Computed values

compound  symmetry  method  result
ThGaAl44Si14  P4/m, no. 83  DFT (r2SCAN)  ρ 3.29 g/cm³; decomposition energy (negative if stable) 178 meV atom⁻¹; cohesive energy (E_coh) 3.73 eV per atom; total density of states (TDOS) at E_F 0.38 per eV per atom
BaSc3S4  R-3m  DFT (r2SCAN)  magnetic moment per atom 0.0 μ_B/atom